Calculated properties

1. WO3 [P21/c], Se on O's site, on the 4e site with 2 W neighbours at a mean 1.97 Å: r2SCAN nearest-neighbour Se–O distance, charge state +6 1.78 Å, Se off-site displacement, q = +6 2.24 Å, nearest-neighbour Se–O distance, charge state +4 1.80 Å, Se off-site displacement, q = +4 1.70 Å, nearest-neighbour Se–O distance, charge state +2 1.85 Å, Se off-site displacement, q = +2 1.09 Å
2. reaction Co(iPr-amd)2* → Co(CH3CH(CH3)NC(CH3)NC(CH3)CH3)(iPr-amd)* + H* on Co/Si-terminated CoSi(100) precovered with 0.6 iPr-amd per nm², 1.56 nm² cell, iPr-amd: N,N'-diisopropylacetamidinate: rev-vdW-DF2 (remark: this method missed its lab check on clean surfaces' barriers; DFT didn't follow the whole path) transition-state energy relative to the gas-phase reactant -1.40 eV, ΔE_TS relative to the clean surface (gas-phase reference for both) 2.17 eV
3. gaseous AlCl3(PH3), name: trichloro(phosphine)aluminium: binary-encounter-Bethe (BEB) theory on Hartree-Fock orbitals with an ωB97M-V threshold (remark: this method missed its lab check) maximum total electron-impact ionization cross section 16.3 Å²
4. Si dangling bond (backed by two O and one Si) with added Br near the interface of SiO2 on Si(001) (model 2), a-SiO₂ side of interface 1, d = 0.9 Å: HISS (remark: one site in one model; the defect moves or rebonds away from this site; the site was built around H, so may be tight; a lower structure may be missing; its depth differs with its charge; not checked against measurements) Br detachment energy to a free atom (electron chemical potential at the Si valence band top, positive if bound) 1.64 eV, binding energy relative to an isolated Br atom with the Fermi level at Si midgap (positive = bound) 2.35 eV, bromine binding energy referenced to the free atom for a Fermi level at the silicon conduction band edge (positive when bound) 3.05 eV
5. V [Im-3m, cubic], [111] tensile deformation with full transverse and shear relaxation: r2SCAN ρv² of the slowest elastic wave at 20% elongation 28.5 GPa
6. free-standing ZrO₂ slab (parent phase: tetragonal P42/nmc, orientation: (101), cation layers: 6), indexed on a 3.6 × 3.6 × 5.2 Å cell, with 2 H2O taken up on each face, doped with 1 Ti for Zr per 45 Å² cell, dopants in the second cation layer: r2SCAN+rVV10 (remark: not checked against measurements; sensitive to the arrangement of H; the k-mesh can miss a band edge) dopant-side surface ionization potential 6.81 eV, far-side ionization potential (IP) 6.64 eV, surface electron affinity on the side of the slab closer to the dopants 3.19 eV, χ (surface far from the dopants) 3.02 eV, computed bandgap (counting any surface states) 3.6 eV
7. GaN [P6₃mc, hexagonal], N recoil, wurtzite, PKA bonded to 4 Ga, 192-atom supercell at 0 K, recoil direction [-0.79 -0.21 1 -0.34], 40° from the direction to a bonded neighbor, impact parameter 1.2 Å with the Ga atom 1.5 Å ahead, single trajectory at a PKA energy of 42.8 eV: RPBE on r2SCAN geometries (remark: not checked against measurements) excess energy of the relaxed damaged cell over the undamaged cell 7.57 eV
8. 3C-SiC:V (F-43m, [V] = 1.5×10²¹ cm⁻³, 3.12% of C sites), periodic dopant array, charge state q = 0, cell fixed to the undoped r2SCAN lattice, local symmetry 3m, no SOC: LAK on r2SCAN geometries (remark: not checked against measurements) computed forbidden energy gap of the dopant-free host 2.134 eV, computed energy gap between the highest occupied and lowest unoccupied bands of the doped cell on the k-point mesh 0.335 eV
9. amorphous Al₂O₃ film on amorphous SiO₂, O atom (bonded to 1 Si at 1.66 Å and 2 Al at 1.79 to 1.93 Å; 3.3 Å from the defect's centre; 0.2 Å into the amorphous Al2O3 from the interface) at an O vacancy with added 2 H (charge 0; 0.8 Å into the amorphous Al2O3 from the interface) in a stack: HSE06 (remark: one small model of the interface) oxygen partial atomic charge (IAO scheme, ground state) -0.90 e
10. α-Al₂O₃, defect pair of an O vacancy and a La dopant on an Al site, charge +1, spin 1/2, about C1 symmetry, nucleus: O with 4 Al at 1.87 to 1.98 Å, 3.3 Å from the atom with the most spin: PBEsol on HSE06 geometries ¹⁷O A_iso -38.8 MHz, uniaxial hyperfine constant b of the oxygen-17 nucleus (A∥ = a + 2b) -6.22 MHz, nuclear quadrupole coupling constant of ¹⁷O 1.99 MHz, spin density integrated over the atom's Voronoi cell 0.058 electrons
11. amorphous phase of InGaZnO₄, reaction In-O + HF → In-F + H-O of one molecule with one In-O bond, at one 2.12 Å bond chosen for a low-lying TS, where the attacked In has 6 O neighbors and the leaving O has 1 Zn and 2 In, at 116° and 138° to the bond: rev-vdW-DF2 on r2SCAN+rVV10 geometries (remark: the same calculation in r2SCAN+rVV10 missed its lab check on reaction energies; a learned potential made the glass; other bonds change too; the search is unsure in glasses with a metal; the molecule falls apart with no barrier; the attacked bond doesn't fully break) reaction energy ΔE referenced to the isolated molecule and the bare glass, negative if favorable -0.72 eV
12. anatase TiO₂ [I4₁/amd, tetragonal], Al dopant on a Ti site, μ_tot(q = 0) = 1 μB, μ_tot(q = -1) = 0 μB: DD-r2SCAN (remark: the same atoms are lower as another defect; the host also self-traps holes; such values missed their lab check) vertical photoionization energy for hole emission from charge state 0 2.57 eV
13. fluorinated monoclinic HfO₂(001) with 7.6 bridging F per nm², recoil ejection of Hf from the surface, kick 25° from the outward normal at a random open azimuth to the Hf atom, which has 4 Hf-O and 2 Hf-F bonds to the surface and lies 1.13 Å below the highest atom, 1.06 nm² cell at 0 K, one trajectory after a recoil of 30.67 eV: r2SCAN molecular dynamics (remark: may be off, as the trajectory didn't conserve energy well) increase in potential energy at t = 93.23 fs 11.89 eV, increase in potential energy at t = 114.64 fs 14.15 eV, increase in potential energy at t = 135.53 fs 15.15 eV, increase in potential energy at t = 160.53 fs 14.26 eV, increase in potential energy at t = 192.58 fs 15.50 eV, increase in potential energy at t = 231.05 fs 15.67 eV
14. near-interface In_Si in an a-SiO₂/a-InGaZnO₄ stack, 2.1 Å from interface 2 in a-SiO₂, coordinated by 4 O: HSE06 (remark: one site in one model; shallow levels aren't counted; includes a wider rearrangement of the stack) stable charge state at the a-InGaZnO₄ VBM 1 e, stable charge state with the Fermi level at the conduction band minimum of a-InGaZnO₄ -1 e
15. Ge(100)-(2×1), with one H on each dimer atom, etch step (*Ge)2GeF2 + HF(g) + NH3(g) → (*Ge)GeF3 + *GeH + NH3(g) (HF breaking the Ge-Ge back bond, with NH3 as the proton's relay; once the site has reacted with 1 HF), 1.28 nm² cell: RPBE//r2SCAN+rVV10 (remark: r2SCAN+rVV10 missed its lab check on barriers) activation energy from the adsorbed state 1.39 eV, E(TS) − E(separated reactants) 1.07 eV, E_a,rev (from adsorbed products) 0.74 eV
16. zinc-blende GeSi [F-43m], Au on Si's site, ordered model, charge +1, no free-carrier scattering: r2SCAN + T-matrix and Boltzmann transport (remark: this method missed its lab check on dopants that give free carriers; rough, as it's largely extrapolated to long waves; rough, as its electronic state depends on the k-points; the real, disordered material conducts heat much less well; sensitive to a small gap between the defect's levels) 300 K lattice thermal conductivity at a defect density of 1E21 cm-3 4.12 W m-1 K-1
17. gas-phase reaction of Ti(CH₃CH(CH₃)O)4 with CH₃OH to form Ti(CH₃CH(CH₃)O)3(CH₃O) and CH₃CH(CH₃)OH: ωB97X-D3(BJ) reacting Ti-O bond length in reactant 1 1.80 Å, Mayer's bond order for the reacting titanium-oxygen bond in the first-listed reactant 0.97, atomic charge of Ti in the first reactant from Hirshfeld population analysis 0.60 e, d(H–O) of the reacting bond in the second reactant 0.96 Å, Mayer bond order of the second reactant's reacting hydrogen–oxygen bond 0.98
18. O vacancy with added 2 F near the interface of SiO2 on relaxed Si0.5Ge0.5(001), a-SiO₂ side of interface 1, d = 0.0 Å: HSE06 (remark: one site in one model; not checked against measurements) defect passivation energy with a reservoir of F₂ molecules and a mid-gap Fermi level in Si₀.₅Ge₀.₅ (negative for an exothermic reaction) -8.04 eV, passivation reaction energy (negative if exothermic) from 2 HF, releasing H2 (Fermi level at mid-gap of Si0.5Ge0.5) -2.23 eV
19. amorphous indium-gallium oxide (1:1 In:Ga), Ga atom (bonded to 4 O; to 5 O without the defect; 2.86 Å from the defect) at an O vacancy holding two H (charge +2; as one H on metal and a hydroxyl; the missing O was bonded to 3 Ga; nearest metals Ga at 1.9 Å, Ga at 2.0 Å, Ga at 2.4 Å, In at 3.3 Å and Ga at 3.3 Å): HSE06 on r2SCAN geometries (remark: such values missed their lab check; a learned potential made the glass) C_Q(⁷¹Ga) -24.7 MHz
20. TaC [Fm-3m, cubic], interstitial Re atom: optB86b-vdW on r2SCAN geometries (remark: not checked against measurements) dissolution energy of Re, referenced to bulk Re 10.52 eV
21. Zr₄Al₃ [P6/mmm, hexagonal], O at a vacancy of Al near Al on Zr's site, replacing a single Zr atom at Wyckoff position 2d: r2SCAN + defect scattering theory (remark: not checked against measurements) Tr(Δρ_0)/(3c) (c → 0) 63.0 μΩ cm per at.%, dρ_0,a/dc (c → 0) 84.3 μΩ cm per at.%, c-axis residual resistivity per atomic percent in the dilute limit 20.5 μΩ cm per at.%
22. WSi₂ [I4/mmm, tetragonal], Nb dopant on a W site: RPBE on r2SCAN geometries (remark: not checked against measurements; may not be converged with the cell's size) defect formation energy of dissolved Nb, chemical potentials fixed by bulk Nb and bulk W -0.53 eV
23. Ga₂O₃ (amorphous), O atom (bonded to 3 Ga at 1.84 to 1.94 Å) (the highest in coupling of 3 such), quenched sample no. 7, free of defects: r2SCAN (remark: such values missed their lab check; a learned potential made the glass) electric quadrupole coupling constant C_Q of the O-17 nucleus 6.92 MHz, quadrupolar asymmetry parameter η_Q 0.23
24. gaseous Y(OH)(OEt)2, name: diethoxo(hydroxo)yttrium: CCSD(T)//ωB97X-D3(BJ) (remark: not checked against measurements) VIE 9.55 eV, IE_ad 8.78 eV, vertical EA 0.22 eV, adiabatic EA 0.47 eV, anion vertical electron detachment energy (VEDE) 0.68 eV